| Compound | Symmetry | System | Functional | Result |
|---|---|---|---|---|
| B2 CoAl | #221 | -0.5% (001) biaxial strain | DFT (PBEsol) | DOS within ~0.2 eV of EF 0.399 states/eV per atom; mean Fermi speed 2.958 10⁵ m/s; unscreened plasma energy averaged over polarisation directions 4.056 eV; intraband plasma energy for polarisation parallel to the basal plane 4.024 eV; Drude ħω_p (c-axis component) 4.118 eV; orientationally averaged ρλ figure of merit 17.04 10⁻¹⁶ Ω m² |
| AlB2-type MoB₂ | - | - | DFT (LDA) | DOS within ~0.2 eV of EF 0.485 states/eV per atom; mean Fermi speed 6.509 10⁵ m/s |